{"formula": "trigonal Hf3C2 (hafnium carbide)", "sg": "P-3m1", "xc": "HSE06 hybrid DFT", "volume per atom [Å3/atom]": 14.9}
{"formula": "trigonal Hf2ZrS5Se", "sg": "P3m1", "xc": "HSE06+D3(BJ)", "calculated band gap [eV]": 1.25}
{"formula": "tetragonal Mn3Si4 (manganese silicide)", "sg": "I4/mmm", "case": "spins alternating (100) planes", "xc": "DFT (PBEsol)", "theoretical density [g/cm3]": 6.059, "mean nearest-neighbour (NN) spacing [Å]": 2.362}
{"formula": "triclinic C10H10Br2N2", "sg": "P-1", "case": "at 1 GPa", "xc": "DFT-LDA", "direction-averaged hole mass mh (harmonic mean) [m₀]": 2.857}
{"formula": "tetragonal Ag6CdGa intermetallic", "sg": "P4/mmm", "xc": "r2SCAN meta-GGA", "formation energy from the elements [eV/atom]": -0.01}
{"formula": "orthorhombic InGe2Te3", "sg": "Immm", "case": "+3% biaxial strain in the (001) plane, other dimensions held", "xc": "r2SCAN meta-GGA", "mean nearest-neighbour (NN) spacing [Å]": 3.038, "shortest Ge–neighbor distance in the first coordination shell [Å]": 3.010, "longest Ge–neighbour distance in the first coordination sphere [Å]": 3.104}
{"formula": "rhombohedral In4Al3P5As2", "sg": "R3m", "case": "+1% uniaxial strain along [11-20]", "xc": "DFT (PBEsol)", "volume per atom [Å3/atom]": 24.0}
{"formula": "TiV5", "sg": "Cmmm", "xc": "HSE06 hybrid DFT", "remark": "without LO-TO splitting", "highest phonon wavenumber at q = 0 (without LO–TO splitting) [cm^-1]": 283}
{"formula": "cubic sodium selenide", "sg": "Pn-3m", "xc": "TM", "average electron effective mass [m₀]": 0.31}
{"formula": "trigonal ordered Cs0.5K0.5ZnP", "sg": "P-3m1", "xc": "r2SCAN meta-GGA", "remark": "without LO-TO splitting", "highest phonon wavenumber at q = 0 (without LO–TO splitting) [cm^-1]": 322}
{"formula": "Fe3O4", "sg": "Cmcm", "xc": "r2SCAN meta-GGA", "remark": "not the ground state", "net spin moment [μB per atom]": 2.00, "lab value": "Fe3O4 (Fd-3m): saturation moment per atom = 0.586 μB (approximate)"}
{"formula": "monoclinic iron(III) niobate", "sg": "P2/c", "case": "+1% biaxial strain in the (001) plane", "xc": "r2SCAN meta-GGA", "longest Nb–neighbour distance in the first coordination sphere [Å]": 2.187, "strain perpendicular to the (001) plane [%]": -0.865}
{"formula": "hexagonal TiCoGe (titanium cobalt germanide)", "sg": "P63/mmc", "xc": "DFT (PBEsol)", "theoretical density [g/cm3]": 7.652, "mean nearest-neighbour (NN) spacing [Å]": 2.469, "a-axis length [Å]": 4.110, "c-axis length [Å]": 5.324, "min. NN distance for Co [Å]": 2.373}
{"formula": "trigonal InB3P4", "sg": "P3m1", "xc": "GFN1-xTB (tight binding)", "frequency of the lowest Γ-point optical mode (negative values denote imaginary frequencies) [cm^-1]": 32.84}
{"formula": "rhombohedral Ag3TaSSe3", "sg": "R3m", "case": "-2% biaxial strain in the (11-20) plane", "xc": "DFT (PBEsol)", "remark": "doubtful: the result may have an error that comes from the set-up or the analysis", "direction-averaged hole mass mh (harmonic mean) [m₀]": 0.624}
{"formula": "orthorhombic MnFePtNi intermetallic", "sg": "Pmmm", "case": "+1.5% biaxial strain in the (001) plane, other dimensions held", "xc": "DFT (PBEsol)", "net spin moment [μB per atom]": 0.00}
{"formula": "CaTiIrAl", "sg": "P4222", "xc": "DFT (PBEsol)", "volume per atom [Å3/atom]": 16.8}
{"formula": "monoclinic Sr3MoO6 (strontium molybdenum oxide)", "sg": "P21/c", "case": "+2% biaxial strain in the (100) plane", "xc": "BEEF-vdW", "calculated band gap [eV]": 2.33}
{"formula": "orthorhombic MnFe4Pt3Pd4 intermetallic", "sg": "Pmmm", "case": "on the lattice of MnFe4Pt3Ni4", "xc": "r2SCAN meta-GGA", "longitudinal sound speed in the polycrystalline material [km/s]": 5.775, "transverse wave speed cT in a polycrystalline solid [km/s]": 2.799, "Debye temperature from elastic wave velocities [K]": 401.2}
{"formula": "TaSiC2", "sg": "R3m", "xc": "r2SCAN+rVV10", "volume per atom [Å3/atom]": 12.7}
{"formula": "Sn3SiO8", "sg": "C222", "xc": "HSE06 hybrid DFT", "volume per atom [Å3/atom]": 12.2}
{"formula": "rhombohedral K3TeO3F3", "sg": "R3", "xc": "r2SCAN+D3(BJ)", "remark": "doubtful: it includes the strain energy of another functional's geometry", "formation energy from the elements [eV/atom]": -2.23}
{"formula": "orthorhombic ZnPt4Ni2Pd2 intermetallic", "sg": "Imm2", "case": "on the lattice of MgPt4Ni2Pd2", "xc": "r2SCAN meta-GGA", "net spin moment [μB per atom]": 0.32}
{"formula": "triclinic AlPTe2Se2", "sg": "P1", "xc": "DFT (PBEsol)", "remark": "doubtful", "direction-averaged hole mass mh (harmonic mean) [m₀]": 0.521}